{"compound": "a-In–Ga–Zn–O with cation ratio In:Ga:Zn = 5:1:6", "system": "O atom (bonded to 1 In and 3 Zn at 1.96 to 2.16 Å), pristine, quenched model 7", "method": "r2SCAN meta-GGA", "remark": "such values missed their lab check; a learned potential made the glass", "¹⁷O QCC (C_Q) [MHz]": -2.30, "quadrupolar asymmetry parameter η_Q": 0.74}
{"compound": "a-In–Ga–Zn–O with cation ratio In:Ga:Zn = 1:3:2", "system": "Ga atom (bonded to 4 O; 3.37 Å from the defect) at an O vacancy with one H 3.9 Å away (charge -1; as H on metal; the missing O was bonded to 1 Ga and 3 Zn; the metals nearest to the vacant site are Ga at 1.6 Å, Zn at 1.6 Å, Ga at 2.0 Å, Ga at 3.2 Å and Ga at 3.3 Å)", "method": "r2SCAN meta-GGA", "remark": "such values missed their lab check; a learned potential made the glass; it may ionize in a larger cell; metals trap two of the electrons, and in HSE06 such forms are almost never as stable as charge +1", "⁷¹Ga quadrupolar coupling constant C_Q [MHz]": -11.7, "quadrupolar asymmetry parameter η_Q": 0.58}